Calculated properties

Calculations on an O vacancy (charge +2; 1.4 Å into the amorphous InGaZn4O7 from the interface; nearest its centre are O at 2.1 Å, In at 2.3 Å and In at 2.4 Å) in a stack of amorphous Al2O3/amorphous InGaZn4O7 heterostructure with PBEsol on HSE06 geometries (remark: atoms' shifts narrowly missed their lab check; one small model of the interface) yield a defect-induced initial-state O 1s CLS of a single atom at 2.1 Å from the centre of the defect of 0.78 eV, a defect-induced initial-state In 3d CLS of a single atom at 2.3 Å from the centre of the defect of 0.67 eV, a defect-induced initial-state In 3d CLS of a single atom at 2.4 Å from the centre of the defect of 0.58 eV, a defect-induced Zn 2p BE shift without final-state effects (one atom 2.6 Å from the defect center, lower signed value of the 2 site types there) of 0.90 eV, a defect-induced chemical shift of the zinc 2p binding energy (initial state, one atom, higher-valued of 2 environments at 2.6 Å from the defect centre) of 1.17 eV and a defect-induced initial-state O 1s CLS of a single atom at 2.6 Å from the centre of the defect of 1.00 eV.
With PBEsol on HSE06 geometries, we obtain for an O vacancy with 2 Al in place of Hf and Zr beside it (charge 0; 1.1 Å into the orthorhombic Hf0.5Zr0.5O2 from the interface; nearest its centre are O at 1.7 Å, Al at 2.1 Å and O at 2.1 Å) in a stack of o-Hf0.5Zr0.5O2(100) on a-SiO2 (remark: atoms' shifts narrowly missed their lab check; one small model of the interface; the alloy is an ordered stand-in) a defect-induced initial-state O 1s CLS of a single atom at 1.7 Å from the centre of the defect of -0.20 eV, a defect-induced initial-state O 1s CLS of a single atom at 2.1 Å from the centre of the defect of -0.18 eV, a defect-induced initial-state O 1s CLS of a single atom at 2.5 Å from the centre of the defect of -0.11 eV, a defect-induced initial-state O 1s CLS of a single atom at 2.6 Å from the centre of the defect of -0.30 eV, a defect-induced initial-state O 1s CLS of a single atom at 2.7 Å from the centre of the defect of -0.06 eV and a defect-induced initial-state O 1s CLS of a single atom at 3.1 Å from the centre of the defect of -0.18 eV.